Calculated properties

* alpha-quartz SiO2 (P3_221), S-O pair (S_O–O_i): DFT (r2SCAN) (remark: S_O–O_i(+2) has rearranged away from the named sites; the host may rearrange around S_O–O_i(+2)) (+1/+2) level relative to the valence band maximum -0.04 eV
* Mg6SnO8 (Fm-3m), Mg on Sn's site: r2SCAN with HSE06 band edges (remark: further charges may be stable; The perfect crystal gains by a distortion that a defect or a carrier set off in another calculation, so it is probably unstable at 0 K, and these numbers are for the undistorted form) spectral width of the emission at T = 300 K (e⁻ capture, initial q = -1) 0.72 eV
* monoclinic Ag1 Ba1 Se3 Y1(10-1) surface (P2_1/m), top layer Ba, then Se: r2SCAN+rVV10 outward relaxation of surface Ba atoms relative to the slab center -0.44 Å
* Hf5Si3N (P63/mcm), (0001) surface, ending in half a plane of Hf2N over Hf3Si3: DFT (r2SCAN) electron work function 3.4 eV
* monoclinic Ca4 O5 Sr1 (C2/m), O interstitial: r2SCAN with HSE06 band edges 300 K emission peak width (FWHM) for capture of a VBM hole by the -2 charge state 0.67 eV
* cubic Co4 Mg1 Sc1(110) surface (F-43m), top layer a half-occupied layer of Co, then ScMgCo2: DFT (r2SCAN) outward relaxation of surface Co atoms relative to the slab center -0.18 Å
* hexagonal O9 Si3 Sn1 Sr1 (P-6c2), Li dopant on a Sr site: DD-RSH-CAM (remark: further charges may be stable) (-1/0) level relative to the valence band maximum 2.78 eV, (-1/0) level's depth below the conduction band minimum 5.53 eV
* monoclinic O3 W1 (P2_1/c), Mg in an interstitial position, in the growth environment that most promotes this defect: r2SCAN with HSE06 band edges (remark: further charges may be stable) defect formation energy at the valence band maximum (q = +2) -4.68 eV, defect formation energy at the valence band maximum (q = +1) -1.66 eV, defect formation energy at the valence band maximum (q = 0) 1.42 eV
* orthorhombic As3 La4 O4(100) surface (Amm2), top layer a half-occupied layer of LaO, then As: DFT (r2SCAN) outward relaxation of surface La atoms relative to the slab center -0.29 Å, outward relaxation of surface O atoms relative to the slab center -0.08 Å
* triclinic Ni7 Pt1 Si8 (P-1), dilute P dopant: DFT (r2SCAN) (remark: it replaces Si) dissolution energy at saturation 0.52 eV, ΔV 0.0 Å³ per solute atom
* Ba2CaPd3O6 (Fmmm), N on O's site, site 16m at 0 0.12 0.19, in the growth that favours it most: r2SCAN with HSE06 band edges formation energy (E_F = E_g/2) 2.94 eV
* monoclinic O6 Si2 Zr1 (C2/c), Zr interstitial: r2SCAN with HSE06 band edges 300 K emission peak width (FWHM) for capture of a VBM hole by the +2 charge state 0.66 eV
* MnGaSn (I4/mmm), (110) surface, ending in half a plane of Mn over GaSn: DFT (r2SCAN) azimuthally averaged tensile surface stress 0.1 N/m
* monoclinic ZrO2, Hf-Y pair (Hf_Zr–Y_Zr): hybrid DFT (HSE06) μ_spin(q = +1) 2 μ_B, μ_spin(q = 0) 1 μ_B, μ_spin(q = -1) 0 μ_B
* monoclinic Ba1 Ca1 Cr1 F7(001) surface (P2/c), top layer 3 F, then Ba: r2SCAN+U energy of occupied surface states above the valence band maximum 0.23 eV, azimuthally averaged tensile surface stress 0.9 N/m
* brannerite-type CdV2O6 (C2/m), Mo dopant on a vanadium site: DD-RSH-CAM (remark: further charges may be stable) (0/+1) level relative to the valence band maximum 2.64 eV, (0/+1) level's depth below the conduction band minimum 2.04 eV